| crystal | system | method | remark | EA_vert [eV] |
|---|---|---|---|---|
| gaseous Mn(EtCp)(OH) | name: (ethylcyclopentadienyl)(hydroxo)manganese | B2GP-PLYP-D3(BJ)//ωB97X-D3(BJ) | not checked against measurements; spin-contaminated; an electronic state is unsure | -0.11 |